Calculated properties

We ran LAK on r2SCAN geometries on an O atom (bonded to 3 In and 1 Ga; 3.47 Å from the defect) at an O vacancy (charge +2; the missing O was bonded to 2 In and 1 Ga; nearest metals Ga at 2.0 Å, In at 2.3 Å, In at 2.6 Å, Ga at 2.9 Å and Ga at 3.7 Å) in a-In-Ga-O (cation ratio In:Ga = 2:1) (remark: such values missed their lab check; a learned potential made the glass) and found that its ¹⁷O quadrupolar coupling constant C_Q is -2.22 MHz. We ran PBEsol on rescaled r2SCAN geometries on cleavage on the (10-10) plane of MoP [P-6m2] (WC-type structure, cut between atomic planes 1.87 Å apart, with P outermost on one side and Mo on the other, reconstructed in a cell of 6.36 × 6.47 Å) (remark: not checked against measurements; may be of another magnetic state) and found that its relaxed W_sep (two-surface total, lowest-energy r2SCAN geometry found) is 4.31 J/m^2. We ran r2SCAN with a full core hole on an O atom (neighbours Ga at 1.85 Å (which has 4 O), In at 2.01 Å (5 O), In at 2.09 Å (5 O)) in non-crystalline In–Ga–Zn oxide with [In]:[Ga]:[Zn] = 1:2:1 (sample 5, generated by quenching, no defect introduced, smeared by 1 eV, energy axis anchored to the peak position measured for ZnO) (remark: such values missed their lab check; a learned potential made the glass) and found that its photon energy at which the O K-edge absorption cross section first reaches 0.25 Mb is 532.06 eV, its centroid energy of the O K-edge absorption spectrum between 528 and 548 eV is 538.88 eV, its O K-edge XAS peak position (1st of 4 peaks) is 534.4 eV, its energy of the 2nd of 4 maxima in the oxygen K-edge X-ray absorption spectrum is 537.3 eV, its E_peak (O K-edge absorption, peak 3 of 4) is 541.1 eV and its location of the 4th of 4 maxima in the O K-edge absorption cross-section is 543.7 eV. When N_O-Y_Hf in HZO [Pc] (polar orthorhombic phase, Hf and Zr in alternate (001) planes, charge +3, spin 1/2, on the O site with 2 Hf and 1 Zr at a mean 2.11 Å, about C1 symmetry, nucleus: Y with 7 O at 2.09 to 2.77 Å and 1 N at 2.34 Å, part of the defect, 2.34 Å from the atom with the most spin) is calculated with r2SCAN on HSE06 geometries, the net unpaired spin inside the atomic Voronoi polyhedron is 0.021 electrons. When the reaction Si2H6(g) → SiH3* + SiH3* (dissociative adsorption; SiH3 goes to the Ga atom and SiH3 to the P atom) at the two atoms of one dimer (bare Ga and bare P) on clean GaP(001)-2×4 with mixed dimers (2.36 nm² cell) is calculated with r2SCAN+rVV10 (remark: its k-points omit Γ, so the gap may be too wide; the path's product lies well above the lowest), the computed gap between the highest occupied and lowest unoccupied levels of the thin slab bearing the adsorbed products (surface states included) is 1.46 eV. When B on Al's site next to O on N's site in wurtzite AlN [P63mc] (charge 0, spin 1/2, about Cs symmetry, nucleus: Al with 4 N at 1.88 to 1.93 Å and 1 B at 2.46 Å, 2.46 Å from the atom with the most spin, mean of 2 alike) is calculated with HSE06 (remark: the isotropic part lacks core polarization), the smallest-magnitude principal component of A(²⁷Al) is 0.34 MHz, the aluminum-27 A-tensor principal value ranked second by magnitude is -16.7 MHz and the aluminum-27 A-tensor principal value with the largest magnitude is -17.0 MHz. When Be in bcc Mo at the Σ = 3 symmetric tilt boundary, GB plane (111), rotation axis [1-10] (ground-state solute position, one solute per 0.69 nm² of boundary) is calculated with r2SCAN, the nearest Mo neighbour distance from the Be solute is 2.21 angstrom, the Bader charge of the Be solute is 1.08 e and the Voronoi volume VV of solute Be is 12.6 Å^3. When a substrate-free HfO2 film 6 cation layers thick, cut parallel to the (-111) plane of the monoclinic P21/c crystal (2 H2O adsorbed on each surface per 44 Å² cell) is calculated with PBEsol on r2SCAN+rVV10 geometries (remark: not checked against measurements), the ΔE vs. bulk m-phase (P21/c) and free H2O at 0 K is 38.5 meV per cation.